DFT results

At the r2SCAN meta-GGA level, Pb2SSe in R-3m shows a volume per atom of 28 Å³/atom.
According to MACE-MPA-0 (machine-learned potential), NbHf3O8 in P2/m has a volume per atom of 13 Å³/atom.
According to PET-OMAD-S (machine-learned potential), ordered Sc0.5In0.5N in P-3m1 has a bulk modulus B0 of 187 GPa.
At the DFT (PBE) level, CoGe in Pm-3m shows a bulk modulus B0 of 154 GPa.
At the HSE06 hybrid DFT level, a two-dimensional crystal of GeBi2Se4 shows a computed minimum direct band gap of 0.761 eV.
According to DFT-LDA, SbNi2AlO6 in R3 (remark: doubtful: it includes the strain energy of another functional's geometry) has an E_f of -1.6 eV per atom.
According to MACE-MPA-0+D3(BJ) (machine-learned potential), ZrTiS4 in P-3m1 (-1.2% biaxial strain in the (0001) plane) has a lowest zone-centre optic mode frequency (negative when imaginary) of 27.24 1/cm.
According to r2SCAN meta-GGA, Ta2VTiSi4 in Pmm2 (+4.5% shear strain between [010] and [001]) has a N(E) within ~0.2 eV of EF of 0.422 states/eV per atom, a strain energy per atom of 12.26 meV/atom and a tangential stress of 5.773 GPa.
According to DFT (PBEsol), PbSnTe2 in Pmma (remark: doubtful) has a N(E) within ~0.2 eV of EF of 0.118 states/eV per atom.
At the PBE+D3(BJ) level, TaMoS2Te2 in P-6m2 shows a N(E) within ~0.2 eV of EF of 0.586 states/eV per atom.
At the LAK level, Fe3Mn6GeSi2 in P-3m1 (under biaxial strain of -2.25% in the (0001) plane) shows a N(E) within ~0.4 eV of EF of 0.517 states/eV per atom, a spin polarization near the Fermi level of -4.31 % and a largest local magnetic moment (spin contribution) of 2.764 μB.
According to MACE-MPA-0+D3(BJ) (machine-learned potential), Pb2ZrGeO6 in Pmm2 (remark: without LO-TO splitting) has an ω_max(Γ) of 681 1/cm.
According to DFT (PBE), Sc2GeTiO7 in Cm (remark: without LO-TO splitting) has an ω_max(Γ) of 908 1/cm.
At the HSEsol level, Cd3S2Se in P3m1 shows a computed Eg of 1.7 eV.
At the PET-OMAD-S (machine-learned potential) level, Hf2Ti3VN6 in Cm shows a bulk modulus B0 of 254 GPa.
According to revTPSS, Pb3C2Ge in I-4m2 (remark: doubtful: it includes the strain energy of another functional's geometry) has an E_f of 1.2 eV per atom.
At the BKS (force field) level, SiO2 in C2 (under biaxial strain of -1.5% in the (001) plane) shows a strain energy per atom of 3.144 meV/atom and an average of the two in-plane principal stresses (tension taken as positive) of -1.896 GPa.
At the DFT (PBEsol) level, a sheet of HfSeTe (+0.75% biaxial strain in its plane) shows an average nearest-neighbour interatomic distance of 2.725 Å, a vertical distance between the top and bottom atoms of 3.310 Å, a minimum distance from Te to its nearest neighbors of 2.879 Å and a longest Te bond length in the first coordination shell of 2.879 Å.
According to LAK, Pb2Sn4Se3Te3 in P2/m (under biaxial strain of -1.2% in the (001) plane) has a strain energy per atom of 1.946 meV/atom and an average of the two in-plane principal stresses (tension taken as positive) of -0.809 GPa.
At the DFT (PBEsol) level, MgZnGe2O6 in R3 shows a reciprocal of the direction-averaged inverse hole effective mass of 2.232 m_e.
According to rev-vdW-DF2, TaMoRe2 in P2/m has a N(E) within ~0.2 eV of EF of 0.798 states/eV per atom and a mean magnitude of the group velocity on the Fermi surface of 5.320 10⁵ m/s.
According to DFT (PBE), Pt3Cd4 in C2/m (-0.5% biaxial strain in the (001) plane) has an a of 12.49 Å, a b of 4.450 Å, a unit cell dimension c of 5.587 Å, a ρ_calc of 11.71 g/cm³, an average nearest-neighbour interatomic distance of 2.744 Å and a minimum distance from Pt to its nearest neighbors of 2.716 Å.
At the bond-order (force field) level, cadmoselite (CdSe) (uniaxial strain ε = +2% along [0001]) shows a strain energy per atom of 2.370 meV/atom and a longitudinal stress in uniaxial tension (+) or compression (−) of 1.417 GPa.
At the r2SCAN meta-GGA level, a two-dimensional crystal of MoTe2 (+1% in-plane biaxial strain) shows an electron affinity χ of 4.1 eV.
According to r²SCANh, Sc3YAlN5 in R3m has a computed Eg of 1.1 eV.
At the DFT (PBEsol) level, Mg2ScV in Pmmm (FM spin arrangement) shows a net spin moment of 0.7 Bohr magnetons per atom.
At the SCAN level, PbMg2SeTe2 in Imm2 (uniaxial strain ε = -1% along [010]) shows a volume per atom of 35 Å³/atom.
At the DFT-LDA level, Y2Ni2SiTe in R3m shows a reciprocal of the direction-averaged inverse hole effective mass of 0.396 m_e.
At the r²SCAN+D3(BJ) level, NbSnReWS8 in Pmm2 shows a volume per atom of 19 Å³/atom.
According to DFT (PBE), Zr3NiSi4 in Pm (cell parameters taken from Zr3TiSi4) has a N(E) within ~0.2 eV of EF of 0.562 states/eV per atom.
At the r²SCAN+D3(BJ) level, InGaTe2 in P-6m2 (remark: doubtful: it includes the strain energy of another functional's geometry) shows an E_f of -0.4 eV per atom.
According to DFT (PBE), LiLaMo2O8 in I-4 (under 4 GPa) (remark: doubtful) has an effective mass of electrons of 4.03 m_e.